Simulation summary

Formula & Space group & Method & Computed spin-orbit-corrected G0W0 minimum direct gap [eV] & Smallest vertical gap minus band gap by single-shot GW including spin-orbit effects [eV] \\
\hline
BiSb3S6 & P21/m & G0W0@r²SCAN (with r²SCAN's spin-orbit coupling added) & 1.65 & 0.00 \\
Zr3SnO8 & P1 & G0W0@r²SCAN (with r²SCAN's spin-orbit coupling added) & 5.53 & 0.02 \\
calcium tantalum oxide (Ca2Ta2O7) & P21 & G0W0@r²SCAN (with r²SCAN's spin-orbit coupling added) & 5.66 & 0.03 \\
rhombohedral AlBiO3 & - & G0W0@r²SCAN (with r²SCAN's spin-orbit coupling added) & 3.99 & 0.06 \\
Tl2CN2 & P-1 & G0W0@r²SCAN (with r²SCAN's spin-orbit coupling added) & 2.90 & 0.36 \\
PbY2F8 & C2/m & G0W0@r²SCAN (with r²SCAN's spin-orbit coupling added) & 8.59 & 0.16 \\
strontium tungsten oxide (Sr2WO5) & Pnma & G0W0@r²SCAN (with r²SCAN's spin-orbit coupling added) & 4.08 & 0.07 \\
gallium aluminum antimonide (GaAl3Sb4) & P-43m & G0W0@r²SCAN (with r²SCAN's spin-orbit coupling added) & 1.31 & 0.23 \\